the gas-phase reaction S(NEtMe)2 → S(NEtMe) + NEtMe
functional: a collision-limit estimate on PBE0-D3(BJ)
remark: not checked against measurements
log10 of an upper bound on the high-pressure rate constant in s⁻¹ (200 °C): -0.1
log10 of an upper bound on the high-pressure rate constant in s⁻¹ (300 °C): 3.5
log10 of an upper bound on the high-pressure rate constant in s⁻¹ (400 °C): 6.0

gas-phase reaction SiCpH3 → SiCpH2 + H
functional: a collision-limit estimate on ωB97M-V//PBE0-D3(BJ)
remark: not checked against measurements
log10 of an upper bound on the high-pressure rate constant in s⁻¹ (200 °C): -25.6
log10 of an upper bound on the high-pressure rate constant in s⁻¹ (300 °C): -18.2
log10 of an upper bound on the high-pressure rate constant in s⁻¹ (400 °C): -12.9

the gas-phase reaction [Mg(OEt)2]2 → 2 Mg(OEt)2
functional: a collision-limit estimate on CCSD(T)//PBE0-D3(BJ)
remark: not checked against measurements
log10 of an upper bound on the high-pressure rate constant in s⁻¹ (200 °C): -11.9
log10 of an upper bound on the high-pressure rate constant in s⁻¹ (300 °C): -6.4
log10 of an upper bound on the high-pressure rate constant in s⁻¹ (400 °C): -2.5

gas-phase reaction [ZrH4]2 → 2 ZrH4
functional: a collision-limit estimate on CCSD(T)//PBE0-D3(BJ)
remark: not checked against measurements
log10 of an upper bound on the high-pressure rate constant in s⁻¹ (200 °C): -4.1
log10 of an upper bound on the high-pressure rate constant in s⁻¹ (300 °C): -0.6
log10 of an upper bound on the high-pressure rate constant in s⁻¹ (400 °C): 1.9

the gas-phase reaction MoCl(NH2)4 → MoCl(NH2)3 + NH2
functional: a collision-limit estimate on CCSD(T)//PBE0-D3(BJ)
remark: not checked against measurements; a ground state's spin is unsure
log10 of an upper bound on the high-pressure rate constant in s⁻¹ (200 °C): -10.6
log10 of an upper bound on the high-pressure rate constant in s⁻¹ (300 °C): -5.5
log10 of an upper bound on the high-pressure rate constant in s⁻¹ (400 °C): -1.9

gas-phase reaction TiCl(NH2)3 → Ti(NH2)3 + Cl
functional: a collision-limit estimate on ωB97M-V//PBE0-D3(BJ)
remark: not checked against measurements
log10 of an upper bound on the high-pressure rate constant in s⁻¹ (200 °C): -29.9
log10 of an upper bound on the high-pressure rate constant in s⁻¹ (300 °C): -21.7
log10 of an upper bound on the high-pressure rate constant in s⁻¹ (400 °C): -15.9

the gas-phase reaction RuCpEt(CO)2 → RuCp(CO)2 + Et
functional: a collision-limit estimate on CCSD(T)//PBE0-D3(BJ)
remark: not checked against measurements
log10 of an upper bound on the high-pressure rate constant in s⁻¹ (200 °C): -5.5
log10 of an upper bound on the high-pressure rate constant in s⁻¹ (300 °C): -1.0
log10 of an upper bound on the high-pressure rate constant in s⁻¹ (400 °C): 2.1

gas-phase reaction IrCp(CO)(PF3) → IrCp(PF3) + CO
functional: a collision-limit estimate on PBE0-D3(BJ)
remark: not checked against measurements
log10 of an upper bound on the high-pressure rate constant in s⁻¹ (200 °C): -15.3
log10 of an upper bound on the high-pressure rate constant in s⁻¹ (300 °C): -9.4
log10 of an upper bound on the high-pressure rate constant in s⁻¹ (400 °C): -5.2